First-principles data

Task: estimate the r2SCAN result for a Zn atom (bonded to 4 O at 1.89 to 1.99 Å) in glassy InGaZnO4 (non-defective cell, melt-quench realization 4) (remark: such values missed their lab check; a learned potential made the glass).
Answer: ⁶⁷Zn quadrupole coupling constant (C_Q) 22.3 MHz and quadrupole asymmetry parameter η 0.40